DFT results

Cs2HgTe (Fm-3m, cubic)
functional: G0W0 with spin-orbit coupling
calculated band gap: 2.77 eV

Sc2Al2Si11C11O6 (P3m1)
functional: HSE06
calculated band gap: 2.50 eV

Na2CN2 (C2/m)
functional: GW (G₀W₀@r2SCAN)
calculated band gap: 6.08 eV

Rb2ZnSiH6 (R-3m, rhombohedral)
functional: DD-RSH-CAM with spin-orbit coupling
calculated band gap: 6.00 eV

K2NaAs (P63/mmc, hexagonal)
functional: HSE06
calculated band gap: 0.72 eV

Sr16UW7O40 (P1, triclinic)
functional: r2SCANh
calculated band gap: 3.66 eV

LaScSi2B2O10 (Pc, monoclinic)
functional: HSE06
calculated band gap: 6.29 eV

BaTiO3 (Amm2)
functional: HSE06
calculated band gap: 3.88 eV
experiment: BaTiO3 (perovskite, P4mm): band gap = 3.3 eV (approximate)

KTlBa5Nb8O26 (Cm, monoclinic)
functional: r2SCAN
calculated band gap: 1.51 eV

Si3As4Te12 (I-43d, cubic)
functional: HSE06
calculated band gap: 2.24 eV

AuAl31As31I (R3m, rhombohedral)
functional: r2SCANh
calculated band gap: 1.44 eV

In15IrSi8O40 (P2)
functional: r2SCANh
calculated band gap: 1.96 eV

BaYCuTe2Se (Cmcm, orthorhombic)
functional: HSE06
calculated band gap: 1.27 eV

Li6MgO4 (Fd-3m, cubic)
functional: HSE06
calculated band gap: 5.54 eV

SrCa2GeI2 (C2, monoclinic)
functional: G0W0 with spin-orbit coupling
calculated band gap: 1.42 eV

CsGa4O(OH)3F8 (Cm, monoclinic)
functional: HSE06
calculated band gap: 4.83 eV

Mg9W4Mo4(OH)2N16 (P-3m1, trigonal)
functional: HSE06
calculated band gap: 0.88 eV

CrSnAsO6 (P42nm, tetragonal)
functional: r2SCAN+U
calculated band gap: 2.26 eV

Ni3ZnAlSi5 (P3m1, trigonal)
functional: r2SCAN
calculated band gap: 0.00 eV

BaGaThTaN3 (Cmcm, orthorhombic)
functional: r2SCAN
calculated band gap: 0.00 eV

NiPt2P6 (Pbca, orthorhombic)
functional: HSE06
calculated band gap: 0.38 eV

ordered MgSn0.5Si0.5N2 (Pc, monoclinic)
functional: r2SCAN+rVV10
calculated band gap: 2.83 eV

calcium selenite (P21/c, monoclinic)
functional: r2SCANh
calculated band gap: 5.67 eV

La2Ti3O9 (C2/m, monoclinic)
functional: HSE06
calculated band gap: 3.58 eV